First-principles data

Task: estimate the RPBE result for AgCrSeTe (R3m, rhombohedral) (at a pressure of 8 GPa).
Answer: volume 23 Å³/atom

Task: estimate the PBEsol result for Ta2CrN3 (P-62m, hexagonal) (at a pressure of 6 GPa).
Answer: density of states within about 0.2 eV of the Fermi level 0.310 states/eV per atom, spin polarisation near the Fermi level 60.79 % and largest spin moment on one atom 1.587 μB

Task: estimate the PBE result for Ce2Co2AlAs (P4mm, tetragonal).
Answer: formation energy -0.6 eV/atom

Q: What does Stillinger-Weber (force field) give for Hg4SSeTe2 (P3m1)?
A: The volume is 30 Å³/atom.